| compound | case | theory | remark | result |
|---|---|---|---|---|
| a-InGaZnO$_{4}$ model prepared by cooling at 270 K/ps | mean spectrum of 64 random O atoms, no defects, spectrum broadened by 1 eV and calibrated in energy to the experimental ZnO peak | r2SCAN with half a core hole | such values missed their lab check; a learned potential made the glass | onset energy of the oxygen K-edge NEXAFS spectrum at the 0.25 Mb level 531.82 eV; spectral centroid E$_{c}$ of the oxygen K-edge absorption in the range 528 to 548 eV 538.77 eV; oxygen K-shell absorption peak energy E$_{p}$ (only peak) 535.2 eV |
| amorphous In-Ga-Zn-O (In:Ga:Zn = 1:4:1) | O atom (neighbours Ga at 1.84 Å (which has 4 O), Ga at 1.85 Å (4 O), Ga at 1.87 Å (4 O)), defect-free, melt-quenched sample 3, broadened by 1 eV, energy scale aligned to the experimental peak of ZnO | r2SCAN with a full core hole | such values missed their lab check; a learned potential made the glass | onset energy of the oxygen K-edge NEXAFS spectrum at the 0.25 Mb level 533.63 eV; spectral centroid E$_{c}$ of the oxygen K-edge absorption in the range 528 to 548 eV 539.12 eV; O K-edge XANES peak energy (peak 1 of 2) 535.6 eV; O K-edge absorption peak energy (2nd of 2 peaks) 538.9 eV |